According to r2SCAN+rVV10, the band of the bend of OH bonded to Si (mixed with the Si-O stretch of OH bonded to Si; motion of the slab's own bonds; 4 modes per cell) at the reacting site before the step O-H* + MoOCl4 → O-MoOCl3* + HCl on Q³ α-cristobalite SiO2(101) surface (4.9 SiOH nm⁻²) (simulation cell of 1.6 nm²) has a portion of the band attributable to the stated motion of 61 %.